Within DD-RSH-CAM, a palladium interstitial (Pdᵢ) in monoclinic O₂Zr (No. 14) (remark: a lower state may be missing; a further charge may be stable; the carriers may be the host's own; a charge may not be stable; this method missed its lab check) is found to have a highest stable charge state of 4 e.
Within r2SCAN with HSE06 band edges, Pb on Si's site in α-quartz SiO2 (P3221) is found to have a highest stable charge state of 1 e and a minimum stable charge state of -2 e.
Oxygen-site boron (B(O)) in Cu₂O (No. 224) was studied in r2SCAN with HSE06 band edges, where its highest stable charge state equals 1 e and its minimum stable charge state equals -1 e.
A lithium interstitial (Liᵢ) in cubic La₂O₃ (No. 206) was studied in HSE (remark: a lower state may be missing; this method missed its lab check), where its highest stable charge state equals 1 e and its minimum stable charge state equals 0.00 e.
Within DD-RSH-CAM, a titanium interstitial (Tiᵢ) in monoclinic As₂Se₃ (No. 14) (remark: a lower state may be missing; this method missed its lab check) is found to have a highest stable charge state of 3 e and a minimum stable charge state of -2 e.
Within HSE, molybdenum-site phosphorus (P(Mo)) in 2H-MoSe₂ (remark: a charge may not be stable; this method missed its lab check) is found to have a highest stable charge state of 1 e and a minimum stable charge state of -1 e.
A chlorine interstitial (Clᵢ) in cubic O₃Sc₂ was studied in r2SCAN with HSE06 band edges (remark: a lower state may be missing; a further charge may be stable), where its highest stable charge state equals 3 e and its minimum stable charge state equals -1 e.
Within HSE, silicon-site strontium (Sr(Si)) in 4H-CSi (Wyckoff 2a site, 4-fold coordinated by C, mean neighbour distance 1.88 Å) is found to have a highest stable charge state of 2 e and a minimum stable charge state of -2 e.